[rev-vdW-DF2] MnMoAs₂Cl₂ (space group Cm), +0.8% isotropic strain within the (001) plane: calculated band gap = 0.00 eV
[GGA-PBE] LiBr, 2D form: calculated band gap = 5.39 eV
[r²SCAN] Hf₃GeO₈ (space group P-42m), using the Hf₃ZrO₈ cell parameters: calculated band gap = 4.41 eV
[HSE06] LaTaO4 (space group P-4m2): calculated band gap = 3.51 eV
[GGA-PBEsol] HfTi2IrSi4 (space group Pm), -1.2% biaxial strain in the (001) plane: calculated band gap = 0.00 eV
[HSE06] WMoSSe₃ (space group P3m1): calculated band gap = 1.27 eV
[AM05] SnS2 (space group I-42d): calculated band gap = 1.80 eV [measured: SnS2 (P-3m1): band gap 2.17 eV]
[HSE06] TlGaSSe, 2D form: calculated band gap = 1.16 eV